{"compound": "Bi7Ir3O18", "space_group": "#8", "method": "r2SCAN", "DOS(EF) (with SOC) [per eV per atom]": 0.22}